Crystal & Space group & Method & Result \\
\hline
YNi5Sn2 & Immm & r²SCAN & mean Bader charge on yttrium atoms 1.71 e; mean Bader charge on nickel atoms -0.40 e; mean Bader charge on tin atoms 0.15 e \\
K₃YAc₂S₆ & C2/m & r²SCAN+rVV10 & mean Bader charge on potassium atoms 0.81 e; mean Bader charge on yttrium atoms 2.05 e; mean Bader charge on actinium atoms 2.06 e; mean Bader charge on sulfur atoms -1.43 e \\
Ti₆Pd₅Sn & Cmmm & r²SCAN & mean Bader charge on titanium atoms 1.20 e; mean Bader charge on palladium atoms -1.30 e; mean Bader charge on tin atoms -0.69 e \\
TaNi4B2 & Cmmm & r²SCAN & mean Bader charge on tantalum atoms 1.73 e; mean Bader charge on nickel atoms -0.13 e; mean Bader charge on boron atoms -0.61 e \\
protoamphibole Mg₇Si₈O₂₂F₂ & - & r²SCAN & mean Bader charge on magnesium atoms 1.77 e; mean Bader charge on silicon atoms 3.34 e; mean Bader charge on oxygen atoms -1.70 e; mean Bader charge on fluorine atoms -0.91 e \\
AgFeV2O7 & P-1 & r²SCAN+U & mean Bader charge on silver atoms 0.74 e; mean Bader charge on iron atoms 2.02 e; mean Bader charge on vanadium atoms 2.30 e; mean Bader charge on oxygen atoms -1.05 e \\
CsPdF₃ & Pm3̄m & r²SCAN & mean Bader charge on cesium atoms 0.92 e; mean Bader charge on palladium atoms 1.28 e; mean Bader charge on fluorine atoms -0.73 e \\
MnPt3Zn2 & P4/mmm & r²SCAN & mean Bader charge on manganese atoms 0.99 e; mean Bader charge on platinum atoms -0.77 e; mean Bader charge on zinc atoms 0.65 e \\